| Crystal | Space group | System | Functional | Remark | Result |
|---|---|---|---|---|---|
| Ga3In4Sb7 | Cm | neutral V_{Ga} center (site 1 of 3), 42-atom cell, from the pure elements | SOGGA | doubtful: it includes the strain energy of another functional's geometry | defect formation energy 2.29 eV |
| Ba3O6V | Cmc2_1 | Cs_{Ba} center (7-fold site), 16.7% Cs | PBEsol | - | largest spin moment on one atom 0.561 μB |